r²SCAN gives Li5Ti8O16 in P-42m, tetragonal (remark: the magnetic order is undecided) a max. atomic moment of 0.17 μB, a Js of 0.04 T, a magnitude of the spin polarisation P at the Fermi energy of 39 % and a FM stabilisation energy against the most favourable competing order of 3.7 meV per magnetic atom.
r²SCAN gives the (010) surface of Au2InAlTe4 in I222 an ionization energy of 5.59 eV.
r2SCAN+rVV10 gives a NiWSe2Cl2(01-15) slab in P3m1, trigonal (remark: may be polar) an E_surf of 0.70 J/m².
rev-vdW-DF2 gives GeSbSe in P-3m1, trigonal a formation energy per atom of -0.11 eV/atom.
r²SCAN predicts that KBaCeSbO6 in F-43m has a mean atomic volume of 15.1 Å^3/atom.
HSE gives RuW2Te4 in P-1, triclinic a computed smallest direct band-gap energy Eg,dir of 0.58 eV.
r2SCANh, of the electrons alone, at long wavelengths predicts that YMg5Al9C10 in P1, triclinic has a refractive index anisotropy (Δn) of 0.238 and an index of refraction (n) of 2.759.
r2SCAN+rVV10 gives InSbTe4 in C2/m, monoclinic a mean atomic volume of 31.1 Å^3/atom.
r²SCAN gives Pd6Ga2O9 in F222, orthorhombic a computed smallest direct band-gap energy Eg,dir of 0.23 eV.
HSE predicts that Cd4BeTe5 in I-4, tetragonal has a computed smallest direct band-gap energy Eg,dir of 1.98 eV.
r²SCAN predicts that ScRhGe in Pnma, orthorhombic has a modulus of elasticity in shear of 66 GPa and a Young's modulus of 173 GPa.
r²SCAN gives Si19C4 in P-43n (temperature: 300) a lattice thermal conductivity along the c axis at 300 K (BTE, r2SCAN) of 53.42 W m-1 K-1.